{"compound": "BST50", "space_group": "P4/mmm, tetragonal", "system": "strained +4.5% in shear between [110] and [001]", "method": "rigid-ion Morse (force field)", "elastic strain energy [meV per atom]": 9.979, "shear stress [GPa]": 5.717}
{"compound": "Mo4SSe7", "space_group": "Pm, monoclinic", "system": "uniaxially strained by +1.2% along [100]", "method": "PBE+D3(BJ)", "remark": "doubtful", "electron band mass [m_e]": 0.57}
{"compound": "Mg2AgSn2", "space_group": "I41/amd, tetragonal", "system": "ε_biax = +2.25% in the (100) plane", "method": "PBEsol", "unit-cell parameter c [Å]": 21.43, "ρ [g/cc]": 5.550, "mean nearest-neighbour distance [Å]": 2.818, "minimum first-shell distance around Ag [Å]": 2.759, "longest Ag–neighbour distance in the first coordination sphere [Å]": 2.895, "relative change in the (100) interplanar spacing [%]": -2.280}
{"compound": "Sc2InAlN4", "space_group": "P2/m, monoclinic", "method": "LDA", "calculated bandgap energy [eV]": 1.37}
{"compound": "Cu3Au-type Ni3Mn", "method": "r2SCAN", "density of states within about 0.2 eV of the Fermi energy [states/eV per atom]": 0.477, "spin polarization near the Fermi level [%]": -33.14, "largest on-site spin moment [Bohr magnetons]": 3.622, "expt.": "ordered moment = 3.18 μB (Cu3Au type, ordered, for Mn, 298 K, neutron diffraction)"}
{"compound": "SrAl2TiO6", "space_group": "R32, rhombohedral", "method": "SevenNet-0 (machine-learned potential)", "volume [Å3/atom]": 10.4}
{"compound": "Li2TaNbO6", "space_group": "C2, monoclinic", "system": "uniaxially strained by +0.5% along [010]", "method": "PBE", "longest Nb–neighbour distance in the first coordination sphere [Å]": 2.075, "mean transverse normal strain [%]": -0.034}
{"compound": "lithium hexafluoromanganate(IV)", "space_group": "P-421m, tetragonal", "method": "PBEsol", "ρ [g/cc]": 3.001, "mean nearest-neighbour distance [Å]": 1.810, "unit cell dimension a [Å]": 4.494, "unit-cell parameter c [Å]": 10.02}
{"compound": "rhombohedral barium titanate", "method": "GW (G0W0@PBEsol)", "calculated bandgap energy [eV]": 4.31, "expt.": "BaTiO3 (tetragonal perovskite): band gap = 3.2 eV (approximate value)"}
{"compound": "La4CuGaO8", "space_group": "C2/m, monoclinic", "method": "revPBE+D3(BJ)", "calculated bandgap energy [eV]": 0.50}
{"compound": "PtSbS3", "space_group": "C2/m", "method": "vdW-DF2", "ΔHf [eV per atom]": -0.35}
{"compound": "bismuth bromide", "space_group": "P6322, hexagonal", "system": "ε_biax = -3% in the (0001) plane", "method": "LDA", "electron band mass [m_e]": 0.55}
{"compound": "TaNbP2", "space_group": "Imm2, orthorhombic", "method": "PBE", "volume [Å3/atom]": 15.9}
{"compound": "TiMo2NbS8", "space_group": "P3m1, trigonal", "method": "GFN1-xTB (tight binding)", "volume [Å3/atom]": 17.2}
{"compound": "alpha-PbO2-type tin dioxide", "space_group": "Pbcn, orthorhombic", "method": "r2SCAN", "electron band mass [m_e]": 0.21, "expt.": "SnO2 (P42/mnm): electron mass = 0.3 m_e (density-of-states)"}
{"compound": "InPb3", "space_group": "Fm-3m", "method": "PBEsol", "volume [Å3/atom]": 29.0}